r²SCAN+rVV10 run on CuZnZrTe3 (space group No. 12), (40-1) facet (remark: perhaps lowered by a distortion) finished: surface formation energy = 0.35 J/m²
r²SCAN+rVV10 run on K3NaSe2 (space group No. 11), (001) facet finished: surface formation energy = 0.41 J/m²
r²SCAN+rVV10 run on delta-GaSe (space group P63mc), (11-20) surface finished: surface formation energy = 0.84 J/m²
DFT-r2SCAN run on Hf3Pd4As4 (space group No. 6), (20-1) facet finished: surface formation energy = 1.33 J/m²
DFT-r2SCAN run on Lu7Fe2Te2 (space group No. 44), (031) facet, spin-unpolarized finished: surface formation energy = 0.91 J/m²
r²SCAN+rVV10 run on ThRu3C (space group No. 221), (221) facet finished: surface formation energy = 2.66 J/m²
DFT-r2SCAN run on Gd3InO6 (space group No. 148), (0001) facet (remark: may be polar) finished: surface formation energy = 1.36 J/m²
DFT-r2SCAN run on Ni2SiO4 spinel, (100) facet finished: surface formation energy = 1.55 J/m²